{"formula": "tusionite (B2MnO6Sn)", "xc": "HSE", "enthalpy of formation [eV atom⁻¹]": -2.20}
{"formula": "LaGd2Ni9", "sg": "R-3m", "xc": "r²SCAN", "enthalpy of formation [eV atom⁻¹]": -0.30}
{"formula": "CaF4Mg", "sg": "#14", "xc": "r²SCAN", "enthalpy of formation [eV atom⁻¹]": -4.01}
{"formula": "Sb14Te13S8", "sg": "R-3", "xc": "r2SCAN+rVV10", "enthalpy of formation [eV atom⁻¹]": -0.18}
{"formula": "Al2GeZr", "sg": "#123", "xc": "r²SCAN", "enthalpy of formation [eV atom⁻¹]": -0.36}
{"formula": "Sc3InS6", "sg": "C2/c", "xc": "r²SCAN", "enthalpy of formation [eV atom⁻¹]": -1.80}
{"formula": "GeSi2Ti5", "sg": "#140", "xc": "r²SCAN", "enthalpy of formation [eV atom⁻¹]": -0.75}
{"formula": "Hf2O12RbSb3", "sg": "#167", "xc": "r²SCAN", "enthalpy of formation [eV atom⁻¹]": -2.17}